First-principles data

crystal	system	functional	remark	layer-averaged bond length for cation layer 7 (layer 1 at the positive polar face) [Å]	layer-averaged bond length for cation layer 8 (layer 1 at the positive polar face) [Å]
free-standing (011) slab of polar orthorhombic (Pca21) HfO2 with 8 cation layers	polarization axis c, +1.5% applied biaxial strain, 1 OH⁻ bound to the positively poled surface and as many H⁺ to the negatively poled one per 38 Å² cell	r2SCAN+rVV10	not checked against measurements	2.147	2.085